Computed values

the product complex of the gas-phase ligand exchange InF3 + SiH2Cl2 → InClF2 + SiH2ClF, singlet; r²SCAN-D4//ωB97X-D3(BJ) (remark: not checked against measurements); enthalpy relative to the separated reactants at 298 K: -168.6 kJ/mol
AlIr (Pm-3m), randomly placed Ir atoms on Al sites, 24% of Al sites, equivalent to 11.8 per 100 total lattice sites, no thermal vibrations, isotropic average; r²SCAN + Kubo-Greenwood on PBEsol geometries (remark: not checked against measurements; spin-orbit coupling, which is left out, would probably raise it; a cell changed shape, which a film might not allow); ρ<sub>res</sub>: 200 μΩ cm; residual resistivity per unit defect concentration: 17 μΩ cm per % of sites
gas-phase reaction WHCl3 → WCl2 + HCl; transition-state theory on ωB97M-V//PBE0-D3(BJ) (remark: not checked against measurements; spin-contaminated; the products need a change of spin); log10 of the HPL rate constant k∞ in s⁻¹ at 200 °C: -18.4; log10 of the HPL rate constant k∞ in s⁻¹ at 300 °C: -12.7; log10 of the HPL rate constant k∞ in s⁻¹ at 400 °C: -8.6
amorphous SiO<sub>2</sub> with 4.1 OH/nm², reaction O-H* + MoF6 → O-MoF5* + HF at a full inhibitor layer of bis(dimethylamino)dimethylsilane (bound by SiMe2(NMe2)2 + H* → SiC4H12N* + C2H7N; 2.1 per nm²), less one molecule per cell,, 10 Pa gas pressure, 1.45 nm² cell; transition-state theory on HSE06-D3(BJ)//r²SCAN+rVV10 (remark: not checked against measurements; its electronic state is in doubt; one patch of a glass that a learned potential made; the reference layer relaxed to a lower form; the slab has a lower form; with estimated vibrations); activation energy of the reaction from the adsorbed state, from the local Arrhenius slope at 400 °C: 1.07 eV; log10(k/s⁻¹) from the adsorbed state at 400 °C: 4.0
gas-phase abstraction Ru(C6H6)(chd) + H → Ru(cyclo[CH2CHCHCHCHCH])(C6H6) + H2, chd: 1,3-cyclohexadiene; ωB97M-V//ωB97X-D3(BJ) (remark: this method missed its lab check on transition metals' reaction enthalpies); H(products) − H(reactants) at 298 K: -78.2 kJ/mol; ΔG<sub>rxn</sub> (100 °C, 1 bar): -86.6 kJ/mol; ΔG<sub>rxn</sub> (200 °C, 1 bar): -89.1 kJ/mol; ΔG<sub>rxn</sub> (300 °C, 1 bar): -91.6 kJ/mol; ΔG<sub>rxn</sub> (400 °C, 1 bar): -94.2 kJ/mol
amorphous Al<sub>2</sub>O<sub>3</sub> surface with F at an areal density of 7.2 atoms/nm², Cl atom (bonded to Ta, and to Al of the surface; Cl-Ta 2.62 Å, Cl-surface Al 2.19 Å) of intact adsorbed TaCl5, adsorbed at an areal density of 0.90/nm²; r²SCAN ΔSCF on r²SCAN+rVV10 geometries (remark: not checked against measurements; one small patch, and a learned potential made the glass; the surface is metastable, as it has a lower form; a bond of the surface opens); Cl 2p3/2 XPS peak shift on the binding-energy scale (zero at Cl bonded to Ta in gas-phase TaCl<sub>5</sub>, with its heavy neighbor 2.27 Å away): -0.20 eV; initial-state part of the Cl 2p3/2 shift (relative to Cl bonded to Ta in gaseous TaCl5, 2.27 Å from its heavy neighbour): 0.37 eV; final-state (screening) part of the Cl 2p3/2 shift (relative to Cl bonded to Ta in gaseous TaCl5, 2.27 Å from its heavy neighbour): -0.57 eV
amorphous InGaZnO_x (In/Ga/Zn molar ratio 1/1/2), O atom (bonded to 1 Ga and 3 Zn; 3.49 Å from the defect) at interstitial H (charge -1; as a hydroxyl; nearest metals Zn at 2.5 Å, In at 2.6 Å, Zn at 2.6 Å, Zn at 2.9 Å and Zn at 3.0 Å); LAK on r²SCAN geometries (remark: such values missed their lab check; a learned potential made the glass; it may ionize in a larger cell; metals trap two of the electrons, and in HSE06 such forms are almost never as stable as charge +1; includes a lasting rearrangement of the glass); ¹⁷O QCC (C_Q): 2.50 MHz
a-InGaZnO<sub>4</sub> cooled at a rate of 270 × 10¹² K/s, Zn atom (with a share of the trapped electrons; neighbours O at 1.89 and 1.94 Å; nearest metal Ga at 2.54 Å; 1.62 Å from the defect) at an O vacancy (charge 0; the missing O was bonded to 2 Ga and 1 Zn; nearest metals Zn at 1.6 Å, Ga at 1.8 Å, Ga at 1.8 Å, Zn at 3.2 Å and In at 3.4 Å); HSE06 ΔSCF on r²SCAN geometries (remark: not checked against measurements; a learned potential made the glass); Zn 2p chemical shift in binding energy, referenced to the average of all Zn sites in the defect-free film: 0.94 eV
amorphous In-Zn-O with In:Zn = 1:5, O atom (bonded to 2 In and 2 Zn; 2.61 Å from the defect) at an O vacancy (charge 0; the missing O was bonded to 3 In and 2 Zn; nearest metals In at 1.5 Å, Zn at 2.2 Å, Zn at 2.3 Å, In at 2.6 Å and In at 2.6 Å); r²SCAN (remark: such values missed their lab check; a learned potential made the glass; the sign means little, as η is near 1); ¹⁷O QCC (C_Q): -2.75 MHz; electric-field-gradient (EFG) asymmetry η: 0.95
amorphous In-Ga-Zn oxide (In:Ga:Zn = 2:1:2), hydroxyl's O at an O vacancy holding two H (charge +2); HSE06 on r²SCAN geometries (remark: such values missed their lab check; a learned potential made the glass; some sites aren't minima in HSE06); absolute value of C_Q(¹⁷O), averaged over 4 sites: 4.42 MHz; minimum absolute nuclear quadrupole coupling constant C_Q of oxygen-17 among 4 sites: 3.47 MHz; largest absolute ¹⁷O quadrupole coupling constant C_Q among 4 sites: 5.09 MHz; spread (1 s.d.) in the absolute value of the nuclear quadrupole coupling constant C_Q of ¹⁷O among 4 sites: 0.70 MHz
clean Ge(001)-2×1, strained by +1.5% in its plane, reaction BH3(g) → BH2* + H* (dissociative adsorption) at the two atoms of one dimer (bare Ge and bare Ge), 2.64 nm² cell; r²SCAN+rVV10 (remark: not checked against measurements); pre-reaction adsorption energy, negative when bound: -1.50 eV
Si2N2O (Cmc21), P on Si's site, charge 0, spin 1/2, about C1 symmetry, nucleus: Si with 1 O at 1.65 Å and 3 N at 1.72 to 1.73 Å, 3.02 Å from the atom with the most spin; DD-PBE0 on HSE06 geometries (remark: this charge is never the stable one; the isotropic part lacks core polarization); ²⁹Si isotropic hyperfine coupling constant: 6.52 MHz; b(²⁹Si) (A∥ = a + 2b): -0.92 MHz
gas-phase dissociation BH(OMe) → B(OMe) + H; B2GP-PLYP-D3(BJ)//ωB97X-D3(BJ) (remark: not checked against measurements); BDE(0 K): 2.38 eV
vacant O site near the boundary between non-crystalline SiO<sub>2</sub> and non-crystalline InGaZnO<sub>4</sub> (model 2), a-InGaZnO<sub>4</sub> side, 6.4 Å from interface 2, local coordination 2 Ga + 1 In + 1 Zn, Fermi level at the valence band maximum of a-InGaZnO<sub>4</sub>, O<sub>2</sub> molecule reference; HISS (remark: one site in one model; includes a wider rearrangement of the stack; not converged with the cell's size; a lower structure may be missing; not checked against measurements); ΔE<sub>f</sub>, charge state +2: -3.17 eV
Al<sub>3</sub>YN<sub>4</sub> (Cm), La incorporated on the Al sublattice (La<sub>Al</sub>), alloy with ordered site occupancy, 2a crystallographic site with 4 adjacent nitrogen atoms, 1.96 Å away on average, μ<sub>i</sub> set to the energy per atom of each pure element; r²SCAN with HSE06 band edges (remark: not converged with the cell's size; not checked against measurements); E<sub>form</sub> (E<sub>F</sub> at midgap): 0.57 eV; lowest-formation-energy charge state at midgap: 0.00 e
intact Si–Si bond close to the SiO<sub>2</sub>/Si(001) interface, 0.2 Å into the amorphous SiO2 from interface 2, total charge 0, reaction: Si-Si + HCl → Si-Cl + H-Si; HISS (remark: one path at one site in one model; an end point may not be fully relaxed; the path dips below its end; not checked against measurements); final-state energy, E<sub>FS</sub>, with the bare neutral site and HCl in the gas phase as the energy zero: 2.22 eV
clean (111) surface of bixbyite Sc<sub>2</sub>O<sub>3</sub>, reaction Sc* + AlCl3(g) → [1 Al in Sc's place]* + ScCl3(g) at a top Sc atom (originally bonded to 5 O), in-plane supercell area: 1.67 nm2; HSE06-D3(BJ)//r²SCAN+rVV10 (remark: not checked against measurements); energy change of the conversion reaction: 0.72 eV
amorphous Si3N4 with 4.3 NH2 and 4.3 NH per nm², reaction N-H* + TiI4 → N-TiI3* + HI, 1.16 nm² cell; optB88-vdW//r²SCAN+rVV10 (remark: not checked against measurements; its edge-sharing tetrahedra may be unusually reactive; one patch of a glass that a learned potential made; other bonds change too; the slab has a lower form); reaction energy to the fully separated products, referenced to the separated reactants: -0.50 eV
clean (111) surface of copper, surface Cu atom (bonded to H and 9 Cu; level with the adsorbate-free surface's top heavy atom; one of 3 alike) beside reacted HBr (split into Br (on Cu) and H (on Cu)), adsorbed at an areal density of 1.14/nm²; r²SCAN ΔSCF on r²SCAN+rVV10 geometries (remark: other products may be lower); Fermi-referenced Cu 2p3/2 XPS binding energy calibrated to a single measured peak: 932.70 eV; Cu 2p3/2 binding energy shift relative to the substrate peak: -0.10 eV; initial-state term of ΔE<sub>B</sub>(Cu 2p3/2) relative to the substrate line: -0.15 eV; Cu 2p3/2 XPS shift due to final-state effects, measured from the substrate's own peak: 0.05 eV
O(2×2)/Ru(0001) surface with hcp-site O at 1/4 ML coverage, W atom (in Cl3OW; bonded to O and 3 Cl, and to O and Ru of the surface) of reacted WOCl4 (split into Cl3OW (on O and Ru) and Cl (on Ru)), adsorbed at an areal density of 0.99/nm²; r²SCAN ΔSCF on r²SCAN+rVV10 geometries (remark: its lab check passed, but had no case like this; its calibration, in a metal, may not carry over; other products may be lower; less sure for a transition metal in a compound); Fermi-referenced W 4f7/2 XPS binding energy calibrated to a single measured peak: 32.77 eV
Mo(NH<sub>3</sub>)F<sub>6</sub>* → Mo(NH<sub>2</sub>)(HF)F<sub>5</sub>* on the Mo/N-terminated β-Mo<sub>2</sub>N(001) surface; RPBE//rev-vdW-DF2 (remark: the program warned about an electronic state; only an estimate, as no saddle converged); intrinsic activation energy of the surface step, from the adsorbed reactant: 1.66 eV
Ti5Si3 (P63/mcm), (10-10) surface, outer planes as cut: Ti2/Si2/Si2/Ti2 at depths of 0.0/0.4/1.8/2.1 Å; RPBE//rev-vdW-DF2 (remark: not checked against measurements); γ<sub>surf</sub> (at mid-range chemical potentials): 2.71 J/m2
OH-covered Cu<sub>2</sub>O(100) (5.6 bridging OH per nm²), a model for native Cu oxide, trimethoxy(propyl)silane adsorbed, 1.43 nm² periodic slab model; transition-state theory on rev-vdW-DF2//r²SCAN+rVV10 (remark: not checked against measurements); Arrhenius activation energy of molecular desorption at 250 °C: 0.82 eV; log10 of the molecular desorption rate constant in s⁻¹ at 150 °C: 9.6; log10 of the molecular desorption rate constant in s⁻¹ at 250 °C: 11.5; log10 of the molecular desorption rate constant in s⁻¹ at 350 °C: 12.8
gas-phase reaction RuO3 → RuO2 + O; a collision-limit estimate on r²SCAN-D4//PBE0-D3(BJ) (remark: not checked against measurements); upper limit of log10 k∞ (k∞ in s⁻¹) at 200 °C: -35.7; upper limit of log10 k∞ (k∞ in s⁻¹) at 300 °C: -26.4; upper limit of log10 k∞ (k∞ in s⁻¹) at 400 °C: -19.9
gaseous Mn(OH)(CO)3, name: tricarbonyl(hydroxo)manganese; ωB97M-V//ωB97X-D3(BJ) (remark: not checked against measurements; far from the other functionals); adiabatic ionization energy: 6.75 eV
Si(100)-(2×1), with one OH and one H on each dimer, and every OH on the same side of the row, band of the C-H stretch of CH2 bonded to C and N (the lower in wavenumber of 2 such; one mode per cell) at the reacting site after the step O-H* + Hf(NEtMe)4 → O-Hf(NEtMe)3* + HNEtMe, 1.2 nm² cell; rev-vdW-DF2 (remark: the product may have lower forms); ω<sub>harm</sub>: 2847 cm⁻¹
aqueous conversion of [In(C2F3O2)(H2O)5]²⁺ (octahedral, singlet, ligand bound by 1 carboxyl O) to [In(C2F3O2)(H2O)6]²⁺ (pentagonal bipyramidal, singlet, ligand bound by 1 carboxyl O), balanced by liquid water; ligand, in any protonation state: trifluoroacetate; PBE0-D3(BJ)/SMD//B3LYP-D4 with no outer waters (remark: not checked against measurements); standard Gibbs energy change at 25 °C: 22.9 kJ/mol
Os(0001) substrate with a pseudomorphic Nb coating, film thickness of 2 monolayers; r²SCAN+rVV10; WF: 5.20 eV; shortest interfacial bond length to substrate Os: 2.83 Å; net atomic charge from Bader analysis, per first-layer atom: 0.41 e; absolute Hirshfeld spin moment per atom of the top layer: 0.00 μB; E<sub>d</sub> − E<sub>F</sub> of the surface layer: 0.88 eV
tetragonal barium titanate (P4mm), P interstitial defect (P<sub>i</sub>); r²SCAN (remark: the perfect host is probably unstable at 0 K); nearest-neighbor P-O distance (charge state +5): 1.52 Å; nearest-neighbor P-O distance (charge state +3): 1.54 Å; nearest-neighbor P-O distance (charge state -1): 1.60 Å
AlN(10-10) with full NH<sub>2</sub> coverage of the surface Al sites and full H coverage of the surface N sites (one per site), reaction N-AlMe2* + NH3 → N-AlMe(NH2)* + CH4 (co-reactant's ligand exchange; following N-H* + AlMe3 → N-AlMe2* + CH4; the grafted Al is bonded to one N and one NH2 of the surface), 0.93 nm² simulation cell; r²SCAN+rVV10; r(Al-N), bond formed, in the product geometry: 1.80 Å
aqueous [Mn(C6H5O7)(H2O)4]⁻, octahedral, sextet, ligand bound by 2 carboxyl O, protonated at alcohol O; ligand, in any protonation state: citrate; B3LYP-D4/C-PCM with no outer waters; Mn–O(carboxy) bond length, shortest: 2.120 Å; maximum Mn–O(carboxyl) bond distance: 2.180 Å; r<sub>min</sub>(Mn–O<sub>water</sub>): 2.198 Å; longest Mn–water bond distance: 2.282 Å
clean Mo(110) vs. amorphous SiO<sub>2</sub> with 4.1 OH/nm², initial uptake of Mo(CO)6 after the inhibitor ethanol (100 Pa; a full layer wherever it stays), P<sub>prec</sub> = 10 Pa; transition-state theory on r²SCAN+rVV10 (no better than guessing on published processes) (remark: this method missed its lab check on sticking probabilities; first steps on ideal surfaces, not a film's selectivity; one patch of a glass that a learned potential made; the slab has a lower form; this approach missed its lab check on selectivity; uptake on Mo(110) is rough); log10 of the uptake rate ratio of Mo(110) to SiO<sub>2</sub> at 150 °C: -12.8; log10 of the uptake rate ratio of Mo(110) to SiO<sub>2</sub> at 250 °C: -10.9; log10 of the uptake rate ratio of Mo(110) to SiO<sub>2</sub> at 350 °C: -9.6